First-principles data

When As3GeInZn (space group Cm, no. 8) (-1.5% biaxial strain in the (001) plane) is calculated with MACE-MPA-0 (machine-learned potential), the total energy per atom referenced to zero strain is 2.689 meV per atom and the average of the two in-plane principal stresses (tension taken as positive) is -1.135 GPa.
We ran PET-OMat-S (machine-learned potential) on MgSe4Tl2 (space group P-42m, no. 111) (remark: without LO-TO splitting) and found that its highest Γ-point phonon frequency is 275 1/cm.
When Ba2MnZnO2SeS (space group P3m1) is calculated with MACE-MPA-0 (machine-learned potential), the C44 is 25.07 GPa, the isotropic Poisson ratio (VRH) is 0.302, the isotropic aggregate V_P is 4.155 km/s, the transverse sound velocity v_t of the polycrystalline aggregate is 2.212 km/s and the elastic-constant Debye temperature T_D is 256.3 K.
When CoCr8 (space group I4/mmm, no. 139) (+1.2% uniaxial strain along [100]) is calculated with SevenNet-l3i5 (machine-learned potential), the cell volume per atom is 12 Å³/atom.